Formula  Space group  System  Method  Remark  Result  observed
CsInBr2  C2/c  -  PBEsol  -  hole effective mass (harmonic mean over directions) 0.681 m₀  -
monoclinic Al2As4Ba2Mg  C2/m  -  SCAN+rVV10  -  hole effective mass (harmonic mean over directions) 0.492 m₀  -
tetragonal Ag2BeCl4  I-42m  -  PBEsol  doubtful  hole effective mass (harmonic mean over directions) 1.298 m₀  -
monoclinic BeCdMgSe3  Cc  -  r2SCAN  -  hole effective mass (harmonic mean over directions) 0.519 m₀; enthalpy of mixing ΔH_mix from the Cc end members Be2CdSe3 and Mg2CdSe3 9.781 meV/atom  -
rhombohedral AgCl3Sn  R-3  -  r2SCAN  -  hole effective mass (harmonic mean over directions) 1.672 m₀  -
monoclinic AlGa4InO12Sc2  C2  -  r2SCAN  doubtful  hole effective mass (harmonic mean over directions) 2.386 m₀  -
β-As2Te3  -  -  r2SCAN+D3(BJ)  doubtful: the gap is so narrow that the bands may be inverted  hole effective mass (harmonic mean over directions) 0.152 m₀  As2Te3 (monoclinic, P21/c): hole mass 0.5 m_e (density-of-states)
TiP2O6F2  P-3m1  sheet, 1 layer  rVV10  -  hole effective mass (harmonic mean over directions) 1.341 m₀  -
MgS  Cmc21  -  TASK  -  hole effective mass (harmonic mean over directions) 0.875 m₀  -
LaPtI  P-3m1  -  vdW-DF-cx  -  hole effective mass (harmonic mean over directions) 0.569 m₀  -
trigonal As2Se3  P-3m1  freestanding sheet, layer count 2  rVV10  -  hole effective mass (harmonic mean over directions) 0.342 m₀  -
triclinic Ag2AlGaSe6Zn2  P1  -  r2SCAN  -  hole effective mass (harmonic mean over directions) 0.896 m₀; Voigt–Reuss–Hill shear modulus 21.83 GPa; Young's modulus (Voigt–Reuss–Hill average) 58.40 GPa; enthalpy of mixing ΔH_mix from the Cm end members AgZnGaSe3 and AgZnAlSe3 0.331 meV/atom; Poisson's ratio (Voigt–Reuss–Hill average) 0.338; longitudinal acoustic velocity (polycrystalline average) 4.113 km/s  -